First-principles data

Crystal & Space group & Functional & Result \\
\hline
IrScNa2O6 & I4/m, no. 87 & r²SCAN & Ir–O nearest-neighbor distance 1.88 angstrom; Sc–O nearest-neighbor distance 2.07 angstrom; Na–O nearest-neighbor distance 2.45 angstrom \\
CrMnBiO6 & P42nm, no. 102 & r2SCAN+U & Mn–O nearest-neighbor distance 1.89 angstrom; Cr–O nearest-neighbor distance 1.97 angstrom; Bi–O nearest-neighbor distance 2.09 angstrom \\
Co3NiO8 & C2/m, no. 12 & r2SCAN+U & Co–O nearest-neighbor distance 1.85 angstrom; Ni–O nearest-neighbor distance 1.86 angstrom \\
HgGdCsSe3 & Cmcm, no. 63 & r2SCAN+rVV10 & Hg–Se nearest-neighbor distance 2.60 angstrom; Gd–Se nearest-neighbor distance 2.93 angstrom; Cs–Se nearest-neighbor distance 3.60 angstrom \\
Ga8ZnY2 & P4/mmm, no. 123 & r²SCAN & Zn–Ga nearest-neighbor distance 2.58 angstrom; shortest Ga–Ga distance 2.73 angstrom; Y–Ga nearest-neighbor distance 2.98 angstrom \\
Ni3Ca2Ge & P63/mmc, no. 194 & r²SCAN & Ni–Ge nearest-neighbor distance 2.53 angstrom; Ca–Ni nearest-neighbor distance 2.96 angstrom \\
CuNi & Fd-3m, no. 227 & r²SCAN & shortest Cu–Cu distance 2.42 angstrom; shortest Ni–Ni distance 2.42 angstrom \\
V2Mn2Ga & Pm & r²SCAN & V–Mn nearest-neighbor distance 2.52 angstrom; shortest V–V distance 2.55 angstrom; V–Ga nearest-neighbor distance 2.59 angstrom; Mn–Ga nearest-neighbor distance 2.60 angstrom \\
SnAg2Ba & R-3m, no. 166 & r²SCAN & Ag–Sn nearest-neighbor distance 2.85 angstrom; Ba–Ag nearest-neighbor distance 3.36 angstrom \\
WRaF6 & C2/m, no. 12 & r2SCAN+U & W–F nearest-neighbor distance 1.95 angstrom; Ra–F nearest-neighbor distance 2.81 angstrom \\
CaAsO2I & P21/m & r²SCAN & As–O nearest-neighbor distance 1.77 angstrom; Ca–O nearest-neighbor distance 2.34 angstrom; Ca–I nearest-neighbor distance 3.23 angstrom \\
GaSc3Li4S8 & R-3m, no. 166 & r²SCAN & Ga–S nearest-neighbor distance 2.50 angstrom; Sc–S nearest-neighbor distance 2.57 angstrom; Li–S nearest-neighbor distance 2.63 angstrom \\
AuCuTl2Se4 & I-4, no. 82 & r2SCAN+rVV10 & Cu–Se nearest-neighbor distance 2.39 angstrom; Au–Se nearest-neighbor distance 2.58 angstrom; Tl–Se nearest-neighbor distance 2.70 angstrom \\
SrSn4Te6 & P1 & r2SCAN+rVV10 & Sn–Te nearest-neighbor distance 2.76 angstrom; Sr–Te nearest-neighbor distance 3.31 angstrom \\
RuMn3Hf4 & P4/mmm, no. 123 & r²SCAN & Hf–Mn nearest-neighbor distance 2.68 angstrom; Hf–Ru nearest-neighbor distance 2.79 angstrom \\
Nb2CaO6 & Pbam, no. 55 & r²SCAN & Nb–O nearest-neighbor distance 1.84 angstrom; Ca–O nearest-neighbor distance 2.44 angstrom \\
ZrSc2 & C2/m, no. 12 & r²SCAN & shortest Zr–Zr distance 3.10 angstrom; shortest Sc–Sc distance 3.11 angstrom; Sc–Zr nearest-neighbor distance 3.14 angstrom \\
TiYGe & P4/nmm, no. 129 & r²SCAN & Ti–Ge nearest-neighbor distance 2.75 angstrom; Y–Ge nearest-neighbor distance 2.98 angstrom \\
CsRb2I2Br & I4/mmm & r2SCAN+rVV10 & Rb–Br nearest-neighbor distance 3.52 angstrom; Cs–Br nearest-neighbor distance 3.63 angstrom; Rb–I nearest-neighbor distance 3.64 angstrom \\
Sr5O13P3 & P63/m, no. 176 & r²SCAN & P–O nearest-neighbor distance 1.54 angstrom; Sr–O nearest-neighbor distance 2.48 angstrom \\
In2Fe2O7 & Fd-3m, no. 227 & r2SCAN+U & Fe–O nearest-neighbor distance 1.92 angstrom; In–O nearest-neighbor distance 2.13 angstrom \\
DyCaCsCl6 & P312, no. 149 & r2SCAN+rVV10 & Dy–Cl nearest-neighbor distance 2.64 angstrom; Ca–Cl nearest-neighbor distance 2.72 angstrom; Cs–Cl nearest-neighbor distance 3.43 angstrom \\
Ni2HgS3 & P-3m1, no. 164 & r²SCAN & Ni–S nearest-neighbor distance 2.20 angstrom; Hg–Ni nearest-neighbor distance 2.73 angstrom \\
CsGd2CuS4 & Cmcm & r2SCAN+rVV10 & Cu–S nearest-neighbor distance 2.33 angstrom; Gd–S nearest-neighbor distance 2.72 angstrom; Cs–S nearest-neighbor distance 3.32 angstrom \\